Relaxed structures from a DFT study of Pd on W's site at the 1/2⟨111⟩ edge dislocation in W (Im-3m)

They can include metastable forms and reference structures, such as a clean host or a free molecule. Learned potentials proposed many of the starting structures, and made any amorphous part.

The defect in the dipole's cell (PdW608), relaxed in PBEsol with the first 428 atoms held:
609
Lattice="39.8148 0 0 0.4843 31.2347 -2.5757 0 0 7.7272" pbc="T T T"
W 0.711 15.689 -1.291
W 3.355 15.82 -1.294
W 16.659 15.759 -1.286
W 6.01 15.929 -1.294
W 14.012 15.882 -1.284
W 8.679 15.984 -1.291
W 11.351 15.967 -1.287
W 0.592 20.234 -1.29
W 3.272 20.339 -1.292
W 16.762 20.297 -1.286
W 5.967 20.417 -1.292
W 11.377 20.444 -1.288
W 14.076 20.389 -1.286
W 8.672 20.455 -1.29
W 0.388 24.712 -1.285
W 3.152 24.807 -1.289
W 16.925 24.777 -1.291
W 5.909 24.88 -1.291
W 8.663 24.918 -1.29
W 11.415 24.911 -1.289
W 14.168 24.861 -1.289
W 22.781 28.905 -1.29
W 19.92 29.047 -1.291
W 37.164 28.962 -1.287
W 40.011 29.091 -1.287
W 3.028 29.21 -1.289
W 17.08 29.177 -1.29
W 5.849 29.31 -1.29
W 14.257 29.289 -1.29
W 8.653 29.368 -1.291
W 11.45 29.361 -1.29
W 5.374 9.097 -0.057
W 7.901 9.272 -0.063
W 0.574 0.068 -0.001
W 17.627 0.074 -0.002
W 3.426 0.197 -0.001
W 14.772 0.211 -0.003
W 6.273 0.311 -0.003
W 11.928 0.324 0
W 9.102 0.365 -0.002
W 26.237 4.12 -0.001
W 29.012 4.095 0
W 31.789 4.123 0.001
W 23.455 4.192 0
W 34.573 4.195 0
W 20.657 4.295 0.002
W 37.372 4.295 -0.003
W 0.37 4.408 -0.006
W 17.84 4.415 0.005
W 3.21 4.536 -0.01
W 14.991 4.553 0.006
W 6.105 4.687 -0.01
W 12.079 4.715 -0.001
W 9.093 4.819 0
W 23.569 8.638 -0.002
W 26.292 8.576 -0.002
W 29.019 8.553 -0.001
W 31.748 8.574 0.001
W 34.474 8.634 0.002
W 20.855 8.729 0.001
W 37.193 8.722 -0.002
W 18.154 8.838 0.008
W 39.901 8.827 -0.008
W 2.76 8.949 -0.023
W 15.489 8.968 0.026
W 10.375 9.293 0.041
W 18.364 13.384 -0.001
W 39.701 13.363 0
W 2.523 13.502 -0.004
W 15.731 13.528 0.002
W 5.157 13.643 -0.005
W 7.801 13.742 -0.004
W 13.098 13.666 0.002
W 10.452 13.753 0
W 2.43 18.047 -0.005
W 5.097 18.148 -0.005
W 15.82 18.071 0.002
W 7.779 18.21 -0.003
W 10.468 18.217 0
W 13.151 18.166 0.002
W 2.308 22.552 -0.002
W 5.031 22.632 -0.004
W 15.933 22.578 -0.001
W 7.758 22.681 -0.003
W 10.486 22.687 -0.001
W 13.212 22.651 0
W 18.875 26.91 -0.005
W 39.164 26.873 0.003
W 2.158 26.983 0
W 16.072 27.02 -0.002
W 4.952 27.076 -0.002
W 7.733 27.134 -0.003
W 10.508 27.145 -0.002
W 13.285 27.104 -0.001
W 27.611 30.897 -0.001
W 30.434 30.887 0.001
W 24.773 30.992 0
W 33.269 30.965 0
W 21.919 31.124 0
W 36.119 31.087 -0.002
W 38.972 31.217 -0.001
W 12.895 9.13 0.063
W 7.845 6.914 1.249
W 25.276 1.925 1.288
W 28.078 1.872 1.288
W 30.875 1.887 1.288
W 22.458 2.027 1.288
W 33.685 1.962 1.288
W 36.509 2.071 1.286
W 19.623 2.152 1.289
W 39.346 2.193 1.285
W 2.385 2.325 1.284
W 16.77 2.29 1.288
W 13.895 2.44 1.286
W 5.261 2.468 1.286
W 8.141 2.579 1.282
W 11.014 2.568 1.288
W 28.098 6.325 1.287
W 30.85 6.332 1.288
W 22.591 6.436 1.289
W 25.346 6.362 1.287
W 33.605 6.383 1.288
W 19.829 6.534 1.292
W 36.365 6.465 1.286
W 17.058 6.646 1.3
W 39.13 6.564 1.281
W 2.091 6.674 1.271
W 4.908 6.789 1.259
W 14.248 6.765 1.31
W 11.331 6.902 1.325
W 36.219 10.936 1.29
W 20.054 11.022 1.287
W 38.894 11.047 1.287
W 17.401 11.149 1.293
W 1.731 11.175 1.279
W 4.355 11.326 1.27
W 14.775 11.3 1.302
W 6.958 11.479 1.267
W 9.565 11.543 1.288
W 12.173 11.461 1.306
W 1.592 15.734 1.284
W 17.539 15.714 1.289
W 14.896 15.844 1.292
W 4.239 15.86 1.281
W 12.24 15.945 1.29
W 6.899 15.955 1.283
W 9.57 15.986 1.287
W 1.483 20.271 1.284
W 17.653 20.261 1.288
W 4.169 20.369 1.283
W 6.868 20.435 1.285
W 12.278 20.431 1.289
W 14.973 20.361 1.29
W 9.574 20.457 1.287
W 1.309 24.746 1.289
W 17.845 24.745 1.283
W 4.072 24.835 1.286
W 15.086 24.836 1.286
W 6.828 24.898 1.285
W 9.58 24.921 1.286
W 12.332 24.899 1.287
W 35.253 28.87 1.289
W 20.871 29.001 1.285
W 38.115 29.006 1.289
W 1.141 29.131 1.288
W 18.025 29.135 1.285
W 3.97 29.246 1.286
W 6.786 29.336 1.285
W 12.383 29.343 1.285
W 15.196 29.255 1.286
W 9.586 29.374 1.285
W 3.644 8.994 2.544
W 6.228 9.16 2.504
W 8.746 9.3 2.54
W 18.579 0.028 2.575
W 1.525 0.112 2.575
W 4.377 0.238 2.574
W 15.724 0.166 2.573
W 7.218 0.338 2.571
W 12.874 0.291 2.574
W 10.042 0.362 2.574
W 27.163 4.106 2.575
W 29.937 4.099 2.576
W 32.716 4.143 2.576
W 24.384 4.164 2.575
W 35.505 4.226 2.575
W 21.591 4.258 2.577
W 38.308 4.331 2.572
W 1.313 4.449 2.568
W 18.781 4.373 2.579
W 15.946 4.505 2.583
W 4.167 4.583 2.566
W 7.089 4.737 2.574
W 13.058 4.661 2.581
W 10.076 4.81 2.566
W 24.476 8.614 2.573
W 27.2 8.563 2.574
W 29.928 8.555 2.576
W 32.656 8.59 2.577
W 21.758 8.696 2.575
W 35.381 8.661 2.577
W 19.052 8.8 2.581
W 38.098 8.755 2.572
W 0.982 8.865 2.564
W 16.375 8.921 2.593
W 13.754 9.07 2.625
W 11.222 9.255 2.642
W 19.244 13.339 2.574
W 37.936 13.276 2.577
W 0.766 13.408 2.574
W 16.608 13.479 2.577
W 3.401 13.55 2.571
W 13.976 13.623 2.578
W 6.037 13.683 2.571
W 11.336 13.732 2.577
W 8.685 13.758 2.573
W 0.66 17.966 2.572
W 16.705 18.033 2.577
W 3.317 18.084 2.57
W 14.043 18.138 2.578
W 5.99 18.174 2.571
W 8.675 18.219 2.573
W 11.364 18.205 2.576
W 0.498 22.487 2.577
W 16.838 22.548 2.574
W 3.215 22.581 2.572
W 14.12 22.63 2.576
W 5.939 22.653 2.572
W 8.667 22.688 2.573
W 11.395 22.68 2.575
W 19.814 26.871 2.57
W 40.102 26.911 2.577
W 3.09 27.016 2.574
W 17.005 26.986 2.572
W 5.88 27.1 2.573
W 8.658 27.144 2.573
W 11.433 27.137 2.574
W 14.212 27.08 2.574
W 28.553 30.881 2.576
W 31.377 30.904 2.578
W 25.72 30.953 2.575
W 34.218 31.004 2.575
W 22.871 31.078 2.576
W 37.07 31.13 2.574
W 20.015 31.216 2.575
W 3.022 6.712 3.841
W 5.87 6.835 3.829
W 5.223 11.382 3.842
W 7.826 11.514 3.846
W 26.212 1.9 3.864
W 29.01 1.869 3.864
W 31.81 1.906 3.864
W 23.399 1.989 3.863
W 34.625 1.996 3.863
W 20.57 2.109 3.864
W 37.454 2.111 3.861
W 0.48 2.236 3.86
W 17.724 2.243 3.864
W 3.342 2.372 3.86
W 14.856 2.39 3.862
W 6.223 2.512 3.862
W 11.973 2.532 3.86
W 9.099 2.584 3.859
W 26.263 6.345 3.862
W 29.015 6.322 3.863
W 31.768 6.345 3.864
W 23.51 6.408 3.863
W 34.524 6.407 3.863
W 20.75 6.499 3.866
W 37.286 6.497 3.86
W 0.238 6.599 3.854
W 17.984 6.607 3.872
W 15.193 6.724 3.884
W 8.96 6.919 3.85
W 12.319 6.864 3.899
W 20.943 10.983 3.861
W 37.113 10.971 3.865
W 18.283 11.105 3.866
W 39.78 11.088 3.86
W 2.609 11.222 3.852
W 15.648 11.246 3.874
W 13.041 11.413 3.883
W 10.437 11.53 3.874
W 39.646 15.643 3.862
W 18.419 15.668 3.863
W 2.473 15.778 3.858
W 15.778 15.802 3.867
W 5.124 15.897 3.857
W 13.127 15.916 3.867
W 7.788 15.974 3.86
W 10.46 15.981 3.864
W 2.377 20.306 3.859
W 15.868 20.331 3.865
W 5.068 20.395 3.859
W 7.77 20.447 3.861
W 13.178 20.412 3.865
W 10.476 20.453 3.863
W 18.767 24.71 3.857
W 39.28 24.678 3.868
W 2.231 24.778 3.863
W 16.005 24.808 3.861
W 4.99 24.859 3.861
W 7.746 24.911 3.861
W 10.498 24.919 3.862
W 13.25 24.882 3.862
W 36.209 28.917 3.865
W 21.824 28.954 3.861
W 39.063 29.049 3.864
W 18.971 29.092 3.86
W 2.086 29.171 3.863
W 16.137 29.217 3.861
W 4.91 29.28 3.861
W 13.319 29.319 3.861
W 7.72 29.356 3.861
W 10.518 29.371 3.861
W 16.676 0.12 5.149
W 5.325 0.277 5.149
W 13.822 0.253 5.149
W 8.161 0.356 5.148
W 36.438 4.259 5.149
W 39.246 4.369 5.146
W 2.259 4.491 5.142
W 5.133 4.634 5.141
W 11.078 4.768 5.137
W 25.384 8.593 5.149
W 39.001 8.79 5.146
W 1.873 8.905 5.135
W 4.513 9.043 5.108
W 7.064 9.223 5.073
W 20.125 13.295 5.148
W 1.645 13.455 5.149
W 4.278 13.598 5.146
W 6.918 13.717 5.147
W 1.544 18.008 5.147
W 4.206 18.118 5.146
W 6.884 18.195 5.147
W 17.742 22.515 5.148
W 4.122 22.608 5.147
W 6.848 22.669 5.148
W 20.755 26.829 5.144
W 17.939 26.949 5.147
W 6.806 27.119 5.148
W 9.583 27.148 5.149
W 15.141 27.052 5.149
W 39.438 0.025 5.15
W 2.475 0.155 5.151
W 10.984 0.347 5.151
W 25.311 4.14 5.151
W 28.088 4.098 5.151
W 30.863 4.108 5.152
W 22.524 4.224 5.152
W 33.644 4.167 5.151
W 19.72 4.334 5.154
W 16.896 4.459 5.158
W 14.028 4.606 5.156
W 8.095 4.783 5.159
W 28.11 8.556 5.15
W 30.838 8.562 5.152
W 33.565 8.611 5.153
W 22.663 8.666 5.15
W 36.287 8.69 5.151
W 19.952 8.763 5.154
W 17.263 8.878 5.163
W 14.616 9.017 5.187
W 12.057 9.2 5.225
W 9.556 9.3 5.156
W 38.819 13.319 5.152
W 17.486 13.431 5.151
W 14.854 13.577 5.154
W 12.218 13.703 5.154
W 9.568 13.762 5.15
W 17.589 17.992 5.153
W 14.932 18.106 5.154
W 9.572 18.221 5.15
W 12.259 18.189 5.153
W 1.403 22.52 5.151
W 15.027 22.606 5.151
W 9.577 22.69 5.15
W 12.304 22.668 5.151
W 38.225 26.834 5.155
W 1.223 26.947 5.152
W 4.022 27.047 5.15
W 12.358 27.123 5.15
W 26.667 30.92 5.15
W 29.493 30.878 5.151
W 32.322 30.931 5.152
W 23.822 31.034 5.152
W 35.168 31.045 5.15
W 20.968 31.17 5.151
W 38.021 31.173 5.15
W 27.145 1.883 6.44
W 29.943 1.875 6.44
W 32.746 1.932 6.439
W 24.338 1.955 6.439
W 35.567 2.032 6.438
W 21.515 2.067 6.44
W 18.675 2.197 6.44
W 38.399 2.151 6.436
W 1.431 2.28 6.436
W 15.814 2.339 6.439
W 4.301 2.42 6.437
W 12.933 2.49 6.436
W 7.182 2.55 6.436
W 10.057 2.582 6.439
W 27.181 6.332 6.438
W 29.933 6.325 6.439
W 24.428 6.383 6.439
W 32.686 6.362 6.44
W 35.444 6.435 6.438
W 21.671 6.467 6.441
W 38.208 6.53 6.435
W 1.163 6.636 6.426
W 18.907 6.569 6.446
W 3.961 6.749 6.413
W 6.849 6.882 6.393
W 21.835 10.947 6.436
W 38.005 11.008 6.439
W 0.849 11.131 6.433
W 19.167 11.063 6.44
W 16.523 11.196 6.447
W 3.483 11.273 6.424
W 6.089 11.435 6.417
W 8.694 11.537 6.429
W 16.128 6.685 6.456
W 13.293 6.811 6.466
W 10.273 6.922 6.451
W 13.906 11.357 6.457
W 11.304 11.501 6.455
W 27.318 19.746 -1.36
W 19.3 15.623 -1.289
W 29.917 19.711 -1.255
W 32.51 19.799 -1.252
W 24.7 19.893 -1.308
W 35.116 19.966 -1.27
W 22.079 20.05 -1.302
W 37.75 20.111 -1.281
W 19.433 20.182 -1.291
W 28.279 24.331 -1.303
W 25.296 24.435 -1.318
W 34.629 24.493 -1.261
W 22.467 24.56 -1.308
W 37.431 24.606 -1.276
W 19.689 24.674 -1.297
W 28.536 28.661 -1.29
W 31.41 28.688 -1.286
W 25.659 28.758 -1.288
W 34.29 28.818 -1.287
W 31.72 24.347 -1.246
W 26.555 22.05 -0.085
W 29.024 13.02 -0.001
W 31.713 13.047 0.003
W 23.665 13.141 -0.004
W 26.337 13.056 -0.004
W 34.39 13.124 0.003
W 37.053 13.233 0.003
W 21.008 13.254 -0.004
W 26.385 17.548 -0.004
W 29.031 17.482 0.001
W 31.679 17.526 0.006
W 34.318 17.64 0.008
W 23.749 17.672 -0.009
W 21.115 17.816 -0.004
W 36.952 17.786 0.004
W 18.473 17.949 0
W 39.593 17.922 -0.002
W 29.061 21.943 -0.018
W 23.99 22.232 -0.043
W 36.724 22.336 0.019
W 21.339 22.366 -0.017
W 18.646 22.48 -0.005
W 39.411 22.452 0.005
W 27.499 26.49 0.009
W 30.484 26.453 -0.011
W 24.565 26.641 -0.007
W 33.45 26.599 0.007
W 21.698 26.785 -0.009
W 36.333 26.75 0.008
W 31.545 22.006 0.087
W 34.09 22.194 0.051
W 28.159 19.732 1.25
W 25.418 10.833 1.284
W 28.12 10.792 1.286
W 30.826 10.795 1.288
W 33.528 10.848 1.291
W 22.728 10.915 1.283
W 25.476 15.34 1.286
W 28.134 15.263 1.285
W 30.814 15.255 1.284
W 33.473 15.346 1.295
W 22.821 15.444 1.28
W 36.125 15.462 1.293
W 20.179 15.577 1.285
W 38.766 15.598 1.288
W 25.568 19.837 1.252
W 33.377 19.852 1.311
W 22.956 20.002 1.272
W 35.991 20.017 1.303
W 20.316 20.14 1.281
W 38.631 20.153 1.291
W 29.507 24.335 1.282
W 26.278 24.385 1.252
W 32.712 24.396 1.324
W 23.4 24.522 1.262
W 35.569 24.532 1.309
W 20.612 24.637 1.276
W 38.356 24.643 1.296
W 26.618 28.716 1.289
W 29.495 28.659 1.289
W 32.369 28.726 1.287
W 23.737 28.856 1.286
W 30.758 19.723 1.357
W 27.391 21.98 2.504
W 24.853 22.187 2.516
W 27.232 13.039 2.573
W 29.92 13.025 2.577
W 24.554 13.109 2.57
W 32.608 13.066 2.58
W 21.892 13.213 2.572
W 35.279 13.158 2.579
W 29.927 17.448 2.559
W 27.284 17.544 2.586
W 24.627 17.624 2.567
W 32.561 17.558 2.588
W 35.197 17.689 2.583
W 21.993 17.768 2.57
W 37.833 17.832 2.577
W 19.356 17.905 2.575
W 29.883 21.96 2.611
W 34.958 22.245 2.613
W 22.226 22.324 2.554
W 19.547 22.444 2.567
W 37.617 22.377 2.588
W 28.505 26.445 2.586
W 31.49 26.495 2.571
W 25.531 26.587 2.568
W 22.648 26.74 2.566
W 34.421 26.655 2.582
W 37.281 26.793 2.582
W 32.381 22.067 2.659
W 26.402 19.799 3.828
W 23.822 19.951 3.842
W 27.258 24.341 3.823
W 24.345 24.48 3.836
W 21.538 24.598 3.848
W 26.317 10.815 3.86
W 29.021 10.786 3.863
W 31.727 10.809 3.866
W 23.623 10.883 3.859
W 34.427 10.873 3.867
W 26.358 15.301 3.857
W 29.027 15.254 3.863
W 31.699 15.284 3.87
W 23.703 15.405 3.857
W 34.358 15.38 3.87
W 21.06 15.533 3.86
W 37.004 15.507 3.867
Pd 29.039 19.629 3.852
W 31.675 19.766 3.901
W 34.253 19.913 3.888
W 21.199 20.097 3.854
W 36.868 20.066 3.873
W 18.544 20.222 3.862
W 39.519 20.194 3.864
W 30.717 24.318 3.881
W 33.678 24.448 3.893
W 36.502 24.569 3.88
W 27.578 28.68 3.863
W 30.452 28.663 3.868
W 24.697 28.807 3.863
W 33.33 28.77 3.864
W 28.128 13.029 5.15
W 25.444 13.079 5.147
W 22.778 13.175 5.147
W 30.781 17.524 5.142
W 25.504 17.585 5.14
W 22.871 17.721 5.144
W 20.234 17.861 5.149
W 28.222 21.966 5.098
W 25.715 22.12 5.079
W 23.113 22.278 5.12
W 20.443 22.406 5.14
W 29.495 26.422 5.149
W 26.506 26.536 5.146
W 23.602 26.692 5.143
W 30.817 13.032 5.154
W 33.499 13.094 5.156
W 36.167 13.194 5.155
W 28.136 17.46 5.171
W 33.44 17.594 5.16
W 36.075 17.737 5.158
W 38.71 17.877 5.152
W 30.704 21.941 5.209
W 33.229 22.147 5.222
W 35.839 22.292 5.177
W 38.511 22.415 5.16
W 32.477 26.545 5.157
W 35.379 26.704 5.159
W 27.217 10.799 6.438
W 29.923 10.79 6.44
W 32.628 10.825 6.442
W 24.52 10.857 6.435
W 35.323 10.903 6.443
W 27.242 15.267 6.442
W 29.92 15.258 6.442
W 32.582 15.32 6.44
W 24.587 15.368 6.432
W 35.242 15.419 6.447
W 21.939 15.488 6.434
W 37.886 15.552 6.442
